Calculated properties

Ag migration by the vacancy mechanism in TiSi2 [Cmcm] (on Si's site, paired with a vacancy of Si, axes a < c < b) was studied in r2SCAN, where its Bader charge of Ag (at the transition state) equals -0.52 e, its magnetic moment of Ag (at the transition state) equals 0 μB, its relaxation volume (at the transition state) equals 0.8 Å³, its shortest Ag-Si distance (at the transition state) equals 2.51 Å and its shortest Ag-Ti distance (at the transition state) equals 2.75 Å.

Within r2SCAN, vacancy-mediated silver diffusion in VN [P6̄m2] (on the V sublattice, in a pair with one V vacancy) (remark: a structure wasn't relaxed in its final electronic state) is found to have a Bader charge of Ag (in the lowest state) of 0.52 e, a magnetic moment of Ag (in the lowest state) of 0 μB, a relaxation volume (in the lowest state) of 4.3 Å³, a shortest Ag-N distance (in the lowest state) of 2.18 Å and a shortest Ag-V distance (in the lowest state) of 2.61 Å.

Within r2SCAN, a silver atom occupying a nitrogen lattice site in Ti₂AlN [P6₃/mmc] is found to have a Bader charge of Ag of -1.40 e, a magnetic moment of Ag of 0 μB, a relaxation volume of 23.9 Å³ and a shortest Ag-Ti distance of 2.27 Å.

Within r2SCAN, a silver atom occupying a titanium lattice site in TiTaN₂ [I4₁/amd] (ordered alloy) is found to have a Bader charge of Ag of 0.54 e, a magnetic moment of Ag of 0 μB, a relaxation volume of 6.7 Å³ and a shortest Ag-N distance of 2.30 Å.

Within r2SCAN, interstitial Ag in a-SiCN:H with 39 at.% H (charge state 0, averaged over the lowest-energy site in each cell) (remark: the glass is a bond-switching model) is found to have a Bader charge of Ag of 0.07 e and a net spin moment of 1 μB.

Ag on Mo's site in Mo [Im-3m] (108-site supercell) was studied in r2SCAN, where its Bader charge of Ag equals -0.61 e, its shortest Ag-Mo distance equals 2.79 Å, its displacement of Ag off the lattice site equals 0.00 Å, its coordination number of Ag equals 14, its relaxation volume equals 1.5 Å³ and its isotropic value of the elastic dipole tensor equals 2.5 eV.